Simulation summary

Crystal, Space group, Theory, B0 [GPa]
IrNiCu, P3m1, MACE-MPA-0 (machine-learned potential), 222